When C12H24MnN6O2S4 (P21/c) (at 2 GPa) is calculated with rVV10, the lowest Γ-point phonon frequency excluding acoustic modes (imaginary reported as negative) is 42.69 cm^-1.

When orthorhombic hafnium germanate (Cmmm) ((100) biaxial strain, ε = -3.6%) is calculated with LAK, the strong-absorption onset (α = 10 μm⁻¹) is 5.856 eV, the R(589 nm) is 11.57 %, the refractive index at 589 nm is 2.031, the imaginary part of the refractive index at 589 nm is 0.000, the refractive index at 193 nm is 2.514 and the imaginary part of the refractive index at 193 nm is 0.462.

We ran HSE12s on fluorite-type tin dioxide and found that its calculated lowest direct band-gap energy E_dir is 3.666 eV. In experiments on SnO2 (rutile, P42/mnm), the band gap is 3.7 eV (0 K).

We ran M05-2X on triclinic C₅₂H₆₂Si₂ (P1̄) and found that its calculated lowest direct band-gap energy E_dir is 2.504 eV.